r²SCAN run on Au2Cu2SnSb (space group I4mm), -1% biaxial strain in the (001) plane finished: lattice constant a = 4.168 Å, lattice constant c = 12.66 Å, density = 11.49 g/cm³, mean distance to the nearest neighbour = 2.696 Å, shortest distance from Sb to its first shell of neighbours = 2.808 Å, longest distance from Sb to its first shell of neighbours = 2.955 Å
r²SCAN run on YScCu2Ga2 (space group P-3m1) finished: lattice constant a = 4.258 Å, lattice constant c = 6.790 Å, density = 6.235 g/cm³, mean distance to the nearest neighbour = 2.632 Å
r²SCAN run on kotulskite (PdTe) finished: lattice constant a = 4.184 Å, lattice constant c = 5.736 Å, density = 8.938 g/cm³, mean distance to the nearest neighbour = 2.809 Å, shortest distance from Pd to its first shell of neighbours = 2.809 Å, longest distance from Pd to its first shell of neighbours = 2.868 Å [expt.: a = 4.152, c = 5.67 Å (NiAs type), density = 9.18 g/cm³ (kotulskite, nickeline type)]
r²SCAN run on PdAuIn2 (space group P-3m1) finished: lattice constant a = 4.229 Å, lattice constant c = 5.487 Å, density = 10.41 g/cm³, mean distance to the nearest neighbour = 2.751 Å, shortest distance from In to its first shell of neighbours = 2.758 Å, longest distance from In to its first shell of neighbours = 2.845 Å